DFT results

| Formula | Space group | System | Theory | Remark | Result |
|---|---|---|---|---|---|
| InN | P63mc | threading screw (c-type) dislocation, Burgers vector [0001], line along [0001], core structure: double 6 ring, with its middle columns unbonded, dipole array with cores 21 Å apart | HSE06 on r2SCAN geometries | the same calculation in r2SCAN missed its lab check; the cell has little or no gap, so it may not be converged | E_core − E_core(lowest structure in r2SCAN) 0.469 eV/Å |
| IGZO | R3m | Na_In center, μi = μi(pure element) for every species | r2SCAN with HSE06 band edges | not checked against measurements | formation energy (EF = Eg/2) 3.72 eV; thermodynamically stable charge state at EF = E_VBM + Eg/2 -2 e |
| the gas-phase dissociation MoCl5(NHMe) → MoCl5 + NHMe | - | - | r2SCAN-D4//ωB97X-D3(BJ) | not checked against measurements | ΔE_diss(0 K) 1.60 eV |
| pristine Cu(111) | - | ordered monolayer of the thiol C6H6S (R-SH → RS* + ½ H2, R = phenyl), packing density 3.64 molecules/nm², 1 per supercell | rev-vdW-DF2 | not checked against measurements; without the metal adatoms that real thiolates bind | energy of reaction per attached molecule starting from the unfunctionalised substrate and the gas (negative if downhill) -1.41 eV; reaction energy per unit area relative to the uncoated surface and gas-phase molecules (negative = favorable) -5.1 eV/nm² |
| an O vacancy near the interface of Hf0.5Zr0.5O2/SiO2 on Si(001) | - | 2.3 Å into the amorphous SiO2 from interface 3, the second interface of SiO2 with Hf0.5Zr0.5O2, at a site bonded to 2 Si, Fermi level at the VBM of Si, against O2 molecules | HISS | one site in one model; not converged with the cell's size; not checked against measurements | formation energy of the +1 charge state 6.85 eV |
| fluorinated monoclinic HfO2(-111) surface at a F coverage of 18.3 nm⁻² | - | reaction Hf(C2H5)* + F* + Zn(C2H5)2(g) → Hf(C2H5)2* + ZnF(C2H5)(g) at a top Hf atom (originally bonded to already come out onto the surface, 6.3 Å from its site, and has 6 F), surface: rebuilt, cell area: 1.31 nm² | ωB97M-V//r2SCAN+rVV10 | not checked against measurements; the surface has many rebuilt forms, and lower ones may exist; the surface is metastable, as it has a lower form | reaction energy of the ligand's uptake 1.15 eV |
| the first intermediate in the aqueous cleavage of the Si-O bond of SiF3-OGe(OH)3 (a cluster model of SiGe's oxide) by HF with H3O⁺ | - | 3 further explicit waters, etchant at 1 mol/L, its parts already together, associative path; at this point: adduct | ωB97M-V/SMD//B3LYP-D4 | - | WBI of the Si–O bond to the leaving group 0.70; charge of the central Si in Knizia's intrinsic atomic orbital scheme 2.05 e; IAO partial charge of the leaving oxygen atom -0.98 e |
| Zn/GaN(10-10) (single adatom, bare surface) | - | - | r2SCAN+rVV10 | - | adatom–N bond length (shortest) at the lowest-barrier diffusion transition state 2.82 Å; adatom z coordinate at the saddle point of the easiest hop, with the clean surface's topmost atom at z = 0 1.76 Å; q_Bader(TS), lowest-barrier hop 0.13 e; magnitude of the adatom's Hirshfeld magnetic moment (spin only) at the easiest hop's transition state 0.00 Bohr magnetons |